Simulation summary

Task: estimate the MS-PBEl result for Cu2FeAlO4 (P-3m1).
Answer: magnetization M 0.44 μB per atom

Q: What does HSE06 give for MgV2O5 (Cmcm) (at p = 9 GPa)?
A: The magnetization M is 0.25 μB per atom.

Task: estimate the AK13 result for K2BaIrO4 (I-4m2).
Answer: magnetization M 0.00 μB per atom

Q: What does r2SCAN+SOC give for Ni3Cd (I4/mmm)?
A: The magnetization M is 0.37 μB per atom.

Task: estimate the HSE06 result for NdAs2O4Cl (P4/mmm).
Answer: magnetization M 0.38 μB per atom

Q: What does HSE06 give for α-Sr2VO4 (-0.75% biaxial strain parallel to (001))?
A: The magnetization M is 0.14 μB per atom.

Q: What does HSE06 give for Ni7Zn3 (C2/m) (↑↓↑↓ spin stacking of (010) planes)?
A: The magnetization M is 0.00 μB per atom.

Q: What does optPBE-vdW give for Co2Pt2Cu3 (C2/m)?
A: The magnetization M is 0.54 μB per atom.

Task: estimate the PBEsol result for cubic SrVO3 (remark: doubtful: the k-mesh, or the interpolation on it, may be too coarse).
Answer: magnetization M 0.05 μB per atom

Task: estimate the PBEsol result for NiRh3Co4 (P4mm) (-1.5% [110] uniaxial strain).
Answer: magnetization M 0.92 μB per atom

Q: What does r²SCAN give for Ni3Zn (I4/mmm)?
A: The magnetization M is 0.38 μB per atom.

Q: What does PBEsol+SOC give for V2Ti2O7 (Fd-3m)?
A: The magnetization M is 0.36 μB per atom.